formula & method & lowest optical phonon at the zone centre (negative if imaginary) [cm⁻¹] \\
\hline
LiGaGe-type LiZnSb & PET-OMAD-S (machine-learned potential) & 60.39 \\